Calculated properties

LiN9Na2 (C2/m) by r²SCAN → hole mass (harmonic mean over directions) 2.195 m_e, highest zone-centre vibration of the computed cell 2197 cm⁻¹, energy of mixing from LiN3 and NaN3 in the C2/m structure 7.559 meV/atom
Br6Ge2KTl (R3) by r²SCAN → hole mass (harmonic mean over directions) 0.395 m_e
BrCl4Cs2IS (I4mm) by GGA-PBEsol → hole mass (harmonic mean over directions) 1.201 m_e, shear modulus (Hill average) 6.25 GPa, Young's modulus (Hill average) 15.82 GPa, Poisson's ratio (Hill average) 0.267, longitudinal speed of sound in a polycrystal 2.270 km/s
CdSb2 (Pna21) by PBEsol+D3(BJ) → hole mass (harmonic mean over directions) 0.322 m_e
AsBe2Ge2P3 (C2) by GGA-PBEsol → hole mass (harmonic mean over directions) 0.242 m_e, shear modulus (Hill average) 62.33 GPa, Young's modulus (Hill average) 150.6 GPa, Poisson's ratio (Hill average) 0.208, longitudinal speed of sound in a polycrystal 6.617 km/s
NaLiNb2S4 (P-3m1) by GGA-PBEsol → hole mass (harmonic mean over directions) 0.610 m_e, shear modulus (Hill average) 57.61 GPa, Young's modulus (Hill average) 141.4 GPa, elastic constant C11 188.6 GPa, elastic constant C12 53.36 GPa
H2InIBr4 (P1) by PBEsol+D3(BJ) (remark: doubtful) → hole mass (harmonic mean over directions) 1.080 m_e
SSn4Sr2Te5 (C2/m) by AM05 → hole mass (harmonic mean over directions) 0.102 m_e
AlGaN4Sc2 (C2/m) by MS0 → hole mass (harmonic mean over directions) 0.627 m_e
KGaGe (P63/mmc) by EV93 → hole mass (harmonic mean over directions) 0.072 m_e
GeSi9 (R3m) by OFR2 → hole mass (harmonic mean over directions) 0.218 m_e
FrInTe2 (P6_3/mmc) by MS1 → hole mass (harmonic mean over directions) 0.494 m_e
Al2S4Sr (I422) by r²SCAN → hole mass (harmonic mean over directions) 1.381 m_e, shear modulus (Hill average) 25.47 GPa, Young's modulus (Hill average) 63.05 GPa, elastic constant C11 60.01 GPa, elastic constant C12 23.78 GPa
Bi2CaO6Zr (R3) by DFT-LDA (remark: doubtful) → hole mass (harmonic mean over directions) 3.081 m_e
Al2As3In3P2 (R3m) by EV93 → hole mass (harmonic mean over directions) 0.222 m_e
YAgTeSe (Cmm2) by WC → hole mass (harmonic mean over directions) 0.455 m_e
Rb2GaAlO4 (I-4) by TM → hole mass (harmonic mean over directions) 2.433 m_e
Ca2O3Zn (P2_1/m) by GGA-PBEsol (remark: doubtful) → hole mass (harmonic mean over directions) 1.024 m_e
AgKS2Zn (P2/c) by mTASK → hole mass (harmonic mean over directions) 0.635 m_e
KRhS2 (P-3m1) by HLE17 → hole mass (harmonic mean over directions) 1.627 m_e
Se3Sr4Te (I4/mmm) by r²SCAN → hole mass (harmonic mean over directions) 0.446 m_e
Ba2PdSe (R-3m) by r²SCAN → hole mass (harmonic mean over directions) 0.450 m_e
MgO6Ra2Se (Fm-3m) by HSE (remark: doubtful) → hole mass (harmonic mean over directions) 3.469 m_e
SrCa3Cl8 (Pm-3m) by rVV10 → hole mass (harmonic mean over directions) 0.972 m_e, shear modulus (Hill average) 13.81 GPa, Young's modulus (Hill average) 37.41 GPa, highest zone-centre vibration of the computed cell 232.1 cm⁻¹, Poisson's ratio (Hill average) 0.355, longitudinal speed of sound in a polycrystal 4.832 km/s
OSSc (Cmce) by GGA-PBEsol → hole mass (harmonic mean over directions) 0.451 m_e, shear modulus (Hill average) 54.96 GPa, Young's modulus (Hill average) 143.9 GPa, Poisson's ratio (Hill average) 0.309, longitudinal speed of sound in a polycrystal 7.280 km/s
SrPbSO6 (P312) by HISS+SOC (remark: doubtful) → hole mass (harmonic mean over directions) 5.949 m_e
O6SeSrZr (P312) by GGA-PBEsol → hole mass (harmonic mean over directions) 4.786 m_e, shear modulus (Hill average) 43.50 GPa, Young's modulus (Hill average) 113.8 GPa, elastic constant C11 219.2 GPa, elastic constant C12 118.1 GPa
BaO3 (Aea2) by mBJ → hole mass (harmonic mean over directions) 3.247 m_e
Ba3S2Se (P-3m1) by GGA-PBEsol → hole mass (harmonic mean over directions) 0.532 m_e, shear modulus (Hill average) 24.89 GPa, Young's modulus (Hill average) 62.92 GPa, elastic constant C11 75.66 GPa, elastic constant C12 24.74 GPa
Rb3TaS2Se2 (Fmm2) by r²SCAN+D3(BJ) → hole mass (harmonic mean over directions) 1.426 m_e
S3Se5 (P1) by r²SCAN+D3(BJ) → hole mass (harmonic mean over directions) 0.892 m_e, highest zone-centre vibration of the computed cell 417.2 cm⁻¹, energy of mixing from S and Se in the C2221 structure 23.17 meV/atom
Ba2CuFO2 (R-3m) by TASK (remark: doubtful) → hole mass (harmonic mean over directions) 7.137 m_e